[SevenNet-0+D3(BJ) (machine-learned potential)] rhombohedral In₂Ga₂S₃Se (R3m, rhombohedral), +2% isotropic strain within the (0001) plane: E_strain = 6.493 meV per atom, avg. in-plane stress (+ = tension) = 2.002 GPa
[LDA] tetragonal Tl₂CdZnF₆ (P4/mmm, tetragonal), +2.4% isotropic strain within the (001) plane: E_strain = 6.938 meV per atom, avg. in-plane stress (+ = tension) = 3.395 GPa
[AM05] rock-salt CaO (Fm-3m), -2% biaxial strain in the (111) plane: E_strain = 8.520 meV per atom, avg. in-plane stress (+ = tension) = -5.151 GPa
[SevenNet-0 (machine-learned potential)] C15 ZrCo₂, +1.6% uniaxial deformation along [001], cell otherwise fixed: E_strain = 2.453 meV per atom, applied uniaxial stress (σ > 0 for tension) = 3.474 GPa
[GGA-PBEsol] inverse perovskite Sr₃NSb, -1% isotropic strain within the (001) plane: E_strain = 2.261 meV per atom, avg. in-plane stress (+ = tension) = -1.309 GPa
[rVV10] trigonal Zr₃S₂Se₄ (P-3m1, trigonal), +2% isotropic strain within the (0001) plane: E_strain = 7.862 meV per atom, avg. in-plane stress (+ = tension) = 2.481 GPa
[PET-OMat-S (machine-learned potential)] CsCl-type TiCo, shear strain of +6.75% between the [001] and [110] directions: E_strain = 12.47 meV per atom, shear stress component = 4.413 GPa
[PET-MAD-S 1.6 (machine-learned potential)] Ti₂CSi MAX phase, +1.5% equibiaxial strain in (0001), other strain components zero: E_strain = 5.698 meV per atom, avg. in-plane stress (+ = tension) = 4.647 GPa
[optPBE-vdW] α-SnS (Pnma, orthorhombic), uniaxially strained by +1% along [001]: E_strain = 0.109 meV per atom, applied uniaxial stress (σ > 0 for tension) = 0.164 GPa
[GGA-PBEsol] rhombohedral FrKF₂ (R-3m, rhombohedral), -2.4% isotropic strain within the (0001) plane: E_strain = 3.845 meV per atom, avg. in-plane stress (+ = tension) = -1.131 GPa
[GGA-PBEsol] Ag2TeI4 (I4/m), -0.8% biaxial strain in the (100) plane: E_strain = 0.410 meV per atom, avg. in-plane stress (+ = tension) = -0.238 GPa
[r2SCAN+rVV10] tetragonal CsAgMgTe₂ (I-4m2, tetragonal), uniaxially strained by -1.5% along [100]: E_strain = 1.092 meV per atom, applied uniaxial stress (σ > 0 for tension) = -0.693 GPa
[rigid-ion Morse (force field)] orthorhombic Ba₂SrO₃ (Immm, orthorhombic), uniaxially strained by +3% along [010]: E_strain = 6.664 meV per atom, applied uniaxial stress (σ > 0 for tension) = 3.437 GPa
[PET-OMat-S+D3(BJ) (machine-learned potential)] triclinic MgGaAlSeS₂Te (P1, triclinic), +1.6% isotropic strain within the (001) plane: E_strain = 1.362 meV per atom, avg. in-plane stress (+ = tension) = 0.539 GPa
[PET-OMAD-S+D3(BJ) (machine-learned potential)] BeHgZn2S4 (R3m), -0.75% uniaxial strain along [1-100]: E_strain = 0.250 meV per atom, applied uniaxial stress (σ > 0 for tension) = -0.569 GPa
[r²SCAN] monoclinic Cu₁₀InSn (C2/m, monoclinic), -2.4% equibiaxial strain in (010), other strain components zero: E_strain = 15.59 meV per atom, avg. in-plane stress (+ = tension) = -8.297 GPa
[optB88-vdW] orthorhombic BaMg₂SeS₂ (Immm, orthorhombic), +3% uniaxial deformation along [001], cell otherwise fixed: E_strain = 7.236 meV per atom, applied uniaxial stress (σ > 0 for tension) = 2.608 GPa
[r²SCAN] epsilon-Au₃In, +1.5% equibiaxial strain in (001), other strain components zero (remark: doubtful): E_strain = 7.156 meV per atom
[TM] HfAuGa (F-43m), +1% biaxial strain in the (001) plane: E_strain = 1.670 meV per atom, avg. in-plane stress (+ = tension) = 1.584 GPa
[GGA-PBEsol] tetragonal BeZnO₂ (I-42d, tetragonal), +0.5% isotropic strain within the (100) plane: E_strain = 0.181 meV per atom, avg. in-plane stress (+ = tension) = 1.093 GPa
[r²SCAN] monoclinic KTlTeSe₄ (Cm, monoclinic), +1.6% isotropic strain within the (001) plane: E_strain = 1.827 meV per atom, avg. in-plane stress (+ = tension) = 0.575 GPa
[optB88-vdW] layered hexagonal MgMoN₂, +1% isotropic strain within the (0001) plane: E_strain = 3.935 meV per atom, avg. in-plane stress (+ = tension) = 6.231 GPa
[GGA-PBEsol] orthorhombic GaO (Immm, orthorhombic), +3% isotropic strain within the (001) plane: E_strain = 15.85 meV per atom, avg. in-plane stress (+ = tension) = 6.648 GPa
[PET-OMat-S (machine-learned potential)] wurtzite BAs (P63mc), -0.5% biaxial strain in the (10-10) plane: E_strain = 0.765 meV per atom, avg. in-plane stress (+ = tension) = -1.749 GPa